Calculations on In2Al2N3P in Cm, #8 with LAK yield a computed E_g of 0.48 eV.
Calculations on ordered Sn0.75Ge0.25O2 in P-4m2, #115 (under an applied pressure of 5 GPa) with DD-r2SCANH yield a computed E_g of 4.40 eV.
Calculations on Pb7S3Se4 in R3m with PBEsol0 yield a computed E_g of 1.09 eV.
Calculations on InGa5PAs5 in P3m1, #156 with hybrid DFT (HSE06) yield a computed E_g of 0.91 eV.
Calculations on NaInSe2 in R3m, #160 with r2SCAN0 yield a computed E_g of 2.87 eV.
With HISS, we obtain for HfTiMo2Si4 in Pm a computed E_g of 0.00 eV.
Calculations on CaMg2PAs in P3m1, #156 with DFT (PBEsol) yield a computed E_g of 1.21 eV.
With optB88-vdW, we obtain for Pd3Sn in I4/mmm, #139 a computed E_g of 0.00 eV.
With HSEsol, we obtain for K2ThBr6 in P-31m (+1% uniaxial strain along [11-20]) a computed E_g of 5.55 eV.
Calculations on Ag4HfTe3S in Cm with hybrid DFT (HSE06) yield a computed E_g of 2.01 eV.
With DFT (r2SCAN), we obtain for Ag4AuSn in C2 (-1.2% uniaxial strain along [001]) a computed E_g of 0.00 eV.
Calculations on NiAu4Ag in P4/mmm, #123 (shear strain of +1.5% between the [100] and [001] directions) with hybrid DFT (HSE06) yield a computed E_g of 0.00 eV.